{"formula": "OsNbP", "sg": "F4̄3m", "xc": "GAM", "vL (polycrystal) [km/s]": 5.426, "aggregate shear-wave velocity VS [km/s]": 2.648, "Debye temperature from elastic constants [K]": 349.5}
{"formula": "GaCu₄Sc", "sg": "F4̄3m", "xc": "HSE06", "vL (polycrystal) [km/s]": 5.194, "aggregate shear-wave velocity VS [km/s]": 2.879, "Debye temperature from elastic constants [K]": 396.5}
{"formula": "Ga₆N₂SbAs₃", "sg": "P1", "xc": "r2SCAN", "vL (polycrystal) [km/s]": 5.239, "aggregate shear-wave velocity VS [km/s]": 3.044, "Debye temperature from elastic constants [K]": 375.9}
{"formula": "Ga₂Al₃NPAs₃", "sg": "Cm", "xc": "GFN1-xTB (tight binding)", "vL (polycrystal) [km/s]": 5.202, "aggregate shear-wave velocity VS [km/s]": 2.841, "Debye temperature from elastic constants [K]": 347.9}
{"formula": "Ni6SnSb", "sg": "P-6m2", "xc": "HSE06", "vL (polycrystal) [km/s]": 5.341, "aggregate shear-wave velocity VS [km/s]": 2.701, "Debye temperature from elastic constants [K]": 388.9}
{"formula": "Y₄ZnMgO₈", "sg": "F4̄3m", "xc": "PBEsol", "vL (polycrystal) [km/s]": 6.599, "aggregate shear-wave velocity VS [km/s]": 3.616, "Debye temperature from elastic constants [K]": 497.0}
{"formula": "HgY", "sg": "Pm-3m", "xc": "PET-OMAD-S (machine-learned potential)", "vL (polycrystal) [km/s]": 3.241, "aggregate shear-wave velocity VS [km/s]": 1.651, "Debye temperature from elastic constants [K]": 189.5}
{"formula": "Pt₃PdMg₄Ca₂", "sg": "Amm2", "xc": "PBEsol", "vL (polycrystal) [km/s]": 3.941, "aggregate shear-wave velocity VS [km/s]": 1.901, "Debye temperature from elastic constants [K]": 233.4}
{"formula": "CdTe", "xc": "PET-OMAD-S (machine-learned potential)", "vL (polycrystal) [km/s]": 3.187, "aggregate shear-wave velocity VS [km/s]": 1.533, "Debye temperature from elastic constants [K]": 157.9, "expt.": "longitudinal speed of sound = 3.4 km/s (zincblende, 300 K), transverse speed of sound = 1.7 km/s (zincblende, 300 K), Debye temperature = 160 K (zincblende, calorimetric, low-temperature limit)"}
{"formula": "Zn₆AuCu₂Nb₃", "sg": "Cmmm", "xc": "PBEsol", "vL (polycrystal) [km/s]": 4.921, "aggregate shear-wave velocity VS [km/s]": 2.515, "Debye temperature from elastic constants [K]": 344.4}
{"formula": "B3N2P", "sg": "C222", "xc": "PBEsol", "vL (polycrystal) [km/s]": 13.48, "aggregate shear-wave velocity VS [km/s]": 8.671, "Debye temperature from elastic constants [K]": 1437}
{"formula": "ZnMgGe₂As₄", "sg": "I4̄", "xc": "PBEsol+D3(BJ)", "vL (polycrystal) [km/s]": 4.794, "aggregate shear-wave velocity VS [km/s]": 2.525, "Debye temperature from elastic constants [K]": 294.7}
{"formula": "Ni6Ga4AlIn", "sg": "I4/mmm", "xc": "PBEsol", "vL (polycrystal) [km/s]": 5.322, "aggregate shear-wave velocity VS [km/s]": 2.597, "Debye temperature from elastic constants [K]": 375.4}
{"formula": "Zn₆Pt₄ScY", "sg": "Immm", "xc": "PBEsol", "vL (polycrystal) [km/s]": 4.487, "aggregate shear-wave velocity VS [km/s]": 2.310, "Debye temperature from elastic constants [K]": 303.8}
{"formula": "MgNaRb₂F₆", "sg": "Fm3̄m", "xc": "vdW-DF-cx", "vL (polycrystal) [km/s]": 4.388, "aggregate shear-wave velocity VS [km/s]": 2.498, "Debye temperature from elastic constants [K]": 329.3}
{"formula": "AgPdY₂", "sg": "Fm3̄m", "xc": "PET-OMAD-S (machine-learned potential)", "vL (polycrystal) [km/s]": 4.048, "aggregate shear-wave velocity VS [km/s]": 1.991, "Debye temperature from elastic constants [K]": 238.5}
{"formula": "Ti2CuAl3", "sg": "Pm", "xc": "PBEsol", "remark": "doubtful: it relaxed to a cell whose proportions differ from the given one's by over 8%", "vL (polycrystal) [km/s]": 6.785, "aggregate shear-wave velocity VS [km/s]": 3.801, "Debye temperature from elastic constants [K]": 508.6}
{"formula": "Li2AcBSe2S2", "sg": "Fmm2", "xc": "PBEsol", "vL (polycrystal) [km/s]": 4.494, "aggregate shear-wave velocity VS [km/s]": 2.484, "Debye temperature from elastic constants [K]": 305.3}
{"formula": "Ta2WN3", "sg": "R32", "xc": "r2SCAN", "vL (polycrystal) [km/s]": 6.560, "aggregate shear-wave velocity VS [km/s]": 3.748, "Debye temperature from elastic constants [K]": 564.2}
{"formula": "TiAg₃LiSe₄", "sg": "P4̄3m", "xc": "SevenNet-l3i5+D3(BJ) (machine-learned potential)", "vL (polycrystal) [km/s]": 2.850, "aggregate shear-wave velocity VS [km/s]": 1.228, "Debye temperature from elastic constants [K]": 142.4}
{"formula": "Cd₃Mg₂SeS₄", "sg": "Cm", "xc": "PBEsol", "vL (polycrystal) [km/s]": 4.465, "aggregate shear-wave velocity VS [km/s]": 2.063, "Debye temperature from elastic constants [K]": 238.3}
{"formula": "MoNbHf₄", "sg": "Cmmm", "xc": "PBEsol", "vL (polycrystal) [km/s]": 3.959, "aggregate shear-wave velocity VS [km/s]": 1.988, "Debye temperature from elastic constants [K]": 246.1}
{"formula": "Ga₃InN₄", "sg": "P4̄3m", "xc": "r2SCAN", "vL (polycrystal) [km/s]": 6.881, "aggregate shear-wave velocity VS [km/s]": 3.808, "Debye temperature from elastic constants [K]": 545.5}
{"formula": "GaBa₂SbO₆", "sg": "Fm3̄m", "xc": "PET-OMAD-S (machine-learned potential)", "vL (polycrystal) [km/s]": 6.062, "aggregate shear-wave velocity VS [km/s]": 3.504, "Debye temperature from elastic constants [K]": 491.6}
{"formula": "AlRhZrCa", "sg": "F4̄3m", "xc": "PET-OMat-S (machine-learned potential)", "vL (polycrystal) [km/s]": 5.014, "aggregate shear-wave velocity VS [km/s]": 2.508, "Debye temperature from elastic constants [K]": 316.1}
{"formula": "Cu₂PtRhTe₈", "sg": "C2/m", "xc": "PBEsol", "vL (polycrystal) [km/s]": 3.233, "aggregate shear-wave velocity VS [km/s]": 1.816, "Debye temperature from elastic constants [K]": 209.3}
{"formula": "AlInGaBAs4", "sg": "Pm", "xc": "PBEsol+D4", "vL (polycrystal) [km/s]": 5.122, "aggregate shear-wave velocity VS [km/s]": 2.900, "Debye temperature from elastic constants [K]": 348.2}
{"formula": "Ga₆PNSb₄", "sg": "C222", "xc": "MACE-MPA-0 (machine-learned potential)", "vL (polycrystal) [km/s]": 4.113, "aggregate shear-wave velocity VS [km/s]": 2.121, "Debye temperature from elastic constants [K]": 243.2}
{"formula": "Zr₃SiC", "sg": "Pm3̄m", "xc": "MACE-MPA-0 (machine-learned potential)", "vL (polycrystal) [km/s]": 5.912, "aggregate shear-wave velocity VS [km/s]": 2.981, "Debye temperature from elastic constants [K]": 380.8}
{"formula": "TiSiO₄", "sg": "I4̄", "xc": "rigid-ion Morse (force field)", "vL (polycrystal) [km/s]": 8.934, "aggregate shear-wave velocity VS [km/s]": 4.216, "Debye temperature from elastic constants [K]": 520.2}
{"formula": "PtHfSi", "sg": "F4̄3m", "xc": "PET-MAD-S 1.6 (machine-learned potential)", "vL (polycrystal) [km/s]": 4.694, "aggregate shear-wave velocity VS [km/s]": 2.372, "Debye temperature from elastic constants [K]": 298.9}
{"formula": "HfMg₄SiO₈", "sg": "F4̄3m", "xc": "PET-OMat-S (machine-learned potential)", "vL (polycrystal) [km/s]": 7.062, "aggregate shear-wave velocity VS [km/s]": 3.723, "Debye temperature from elastic constants [K]": 561.0}